MgSc2Fe in P4/mmm by DFT-PBEsol (remark: doubtful: differences from other cells or methods may come from unequal k-meshes, smearings or other settings) -> elastic constant C44 45.88 GPa
Pb3Nb2HfO9 in P-3m1, No. 164 by MACE-MPA-0 (machine-learned potential) -> elastic constant C44 64.68 GPa, Poisson's ratio (Hill average) 0.352, longitudinal speed of sound in a polycrystal 5.038 km/s, transverse speed of sound in a polycrystal 2.404 km/s, elastic Debye temperature 333.2 K